Computed values

HSE06-D3(BJ)//r²SCAN+rVV10 gives the reaction O-H* + Hf(NMe2)4 → O-Hf(NMe2)3* + HNMe2 (Hf(NMe2)4 = tetrakis(dimethylamido)hafnium) at a full inhibitor layer of (dimethylamino)trimethylsilane (bound by SiMe3(NMe2) + H* → SiC3H9* + C2H7N; 3.9 per nm²), less one molecule per cell, on non-crystalline Ta2O5 with 4.7 surface OH groups per square nanometer (1.27 nm² surface unit cell) (remark: not checked against measurements; an unconfirmed saddle; one patch of a glass that a learned potential made; the slab has a lower form) a transition-state energy (relative to the separated reactants) of -0.36 eV and an activation barrier (from the adsorbed state) of 0.34 eV. r²SCAN+rVV10 gives the reaction Ru(dmbd)(CO)3 → C9H9O3Ru* + H* (by C-H scission; Ru(dmbd)(CO)3 = tricarbonyl(2,3-dimethylbutadiene)ruthenium) at a full inhibitor layer of butanal (bound by butanal → C4H7O* + ½ H2; 3.8 per nm²) on clean (0001) surface of ruthenium (1.57 nm² surface unit cell) (remark: not checked against measurements; an unconfirmed saddle; the inhibitors move aside, over an unknown barrier) a transition-state energy (relative to the separated reactants) of 0.99 eV, an activation barrier (from the adsorbed state) of 1.60 eV and a shift of the transition-state energy by the inhibitor (inhibited less uninhibited surface, each at its best site) of 4.84 eV. rev-vdW-DF2//r²SCAN+rVV10 predicts that the reaction Hf(OtBu)4 → C16H35HfO4* + H* (by C-H scission; Hf(OtBu)4 = tetrakis(tert-butoxo)hafnium) at a full inhibitor layer of ethanol (bound by EtOH → C2H5O* + ½ H2; 4.7 per nm²), less one molecule per cell, on clean (111) surface of copper (1.48 nm² surface unit cell) (remark: not checked against measurements; the inhibitors move aside, over an unknown barrier) has a transition-state energy (relative to the separated reactants) of 1.00 eV, an activation barrier (from the adsorbed state) of 1.77 eV, a shift of the transition-state energy by the inhibitor (inhibited less uninhibited surface, each at its best site) of 0.53 eV and a reaction energy (from the separated reactants to the adsorbed products) of 0.36 eV. r²SCAN+rVV10 gives the reaction O-[C3H9Si]* + WCl5 → O-WCl4* + [C3H9Si]Cl at a full inhibitor layer of (dimethylamino)trimethylsilane (bound by SiMe3(NMe2) + H* → SiC3H9* + C2H7N; 2.8 per nm²) on non-crystalline SiO2 with 4.1 surface OH groups per square nanometer (1.45 nm² surface unit cell) (remark: not checked against measurements; one patch of a glass that a learned potential made; the slab has a lower form) a transition-state energy (relative to the separated reactants) of 1.35 eV, an activation barrier (from the adsorbed state) of 1.92 eV, a reaction energy (from the separated reactants to the adsorbed products) of 0.49 eV and a reaction energy (from the separated reactants to the separated products) of 0.03 eV. optB88-vdW//r²SCAN+rVV10 gives the reaction [C5H5N]H* + HfCl4 → [C5H5N]HfCl3* + HCl at a full inhibitor layer of pyridine (bound by pyridine + H* → C5H6N*; 1.4 per nm²), less one molecule per cell, on amorphous TiO2 with 4.1 OH per nm² (1.46 nm² cell) (remark: not checked against measurements; one patch of a glass that a learned potential made) a transition-state energy (relative to the separated reactants) of 0.44 eV, an activation barrier (from the adsorbed state) of 2.73 eV and a reaction energy (from the separated reactants to the separated products) of -0.14 eV. r²SCAN+rVV10 predicts that the reaction [C5H7O2]* + Mo(C6H6)2 → [C5H7O2]Mo(C6H6)* + C6H6 at a full inhibitor layer of acetylacetone (enol) (bound by Hacac → C5H7O2* + ½ H2; 3.4 per nm²), less one molecule per cell, on clean TiN(100) surface (1.78 nm² surface unit cell) (remark: not checked against measurements; a structure isn't fully relaxed; the top may be a constrained point on the way into the layer) has a transition-state energy (relative to the separated reactants) of 1.20 eV. HSE06-D3(BJ)//r²SCAN+rVV10 gives the reaction HfCl4 → HfCl3* + Cl* at a full inhibitor layer of hexanethiol (bound by HexSH + OH* → C6H13S* + H2O; 4.2 per nm²), less one molecule per cell, on amorphous HfO2 with 6.7 OH per nm² (1.19 nm² cell) (remark: not checked against measurements; an unconfirmed saddle; one patch of a glass that a learned potential made) a transition-state energy (relative to the separated reactants) of -1.18 eV, an activation barrier (from the adsorbed state) of 1.01 eV and a shift of the transition-state energy by the inhibitor (inhibited less uninhibited surface, each at its best site) of 1.19 eV. rev-vdW-DF2//r²SCAN+rVV10 predicts that the reaction HfCp2Me2 → Hf(C5H5)2Me* + Me* (HfCp2Me2 = bis(cyclopentadienyl)dimethylhafnium) at a full inhibitor layer of pyridine (bound by pyridine → C5H4N* + ½ H2; 4.7 per nm²), less one molecule per cell, on clean (110) surface of tungsten (1.48 nm² surface unit cell) (remark: not checked against measurements; an unconfirmed saddle) has a transition-state energy (relative to the separated reactants) of 1.24 eV, an activation barrier (from the adsorbed state) of 2.28 eV and a shift of the transition-state energy by the inhibitor (inhibited less uninhibited surface, each at its best site) of 3.12 eV.